First-principles data

| compound | symmetry | theory | DOS near EF (about ±0.4 eV) [states/eV per atom] |
|---|---|---|---|
| Ca3Ni7SiGe | No. 160 | optB88-vdW | 0.578 |